Calculated properties

| crystal | case | functional | remark | result |
|---|---|---|---|---|
| InGaZnO4 (amorphous, quench rate = 270 K/ps) | O atom (bonded to 2 In and 2 Zn at 1.96 to 2.20 Å), quenched structure 6, no defects | r2SCAN with semicore states | such values missed their lab check; a learned potential made the glass | quadrupole coupling C_Q of ¹⁷O 3.43 MHz |
| gaseous GaMe2(hfac)⁻ | doublet, anion of: (hexafluoroacetylacetonato)dimethylgallium | ωB97X-D3(BJ) | - | zero-point energy 3.719 eV |
| wurtzite AlN with Sr on 8.33% of the cation sites and Zr on 8.33% of the cation sites | stress-free, one quasi-random Al40Sr4Zr4N48 cell, single domain | r2SCAN+rVV10 | not checked against measurements | piezoelectric constant e33 1.48 C/m²; piezoelectric constant e31 -0.58 C/m²; piezoelectric constant e15 -0.40 C/m²; piezoelectric constant e31,f of a clamped film -1.15 C/m² |
| monoclinic hafnia | arsenic on the oxygen site (As(O)), charge 0, spin 1/2, on the O site with 3 Hf at a mean 2.08 Å, about C1 symmetry, nucleus: Hf with 6 O at 2.02 to 2.24 Å and 1 As at 2.79 Å, 2.79 Å from the atom with the most spin | DD-PBE0 on HSE06 geometries | this charge is never the stable one | net spin on the atom (in its Voronoi cell) 0.040 electrons |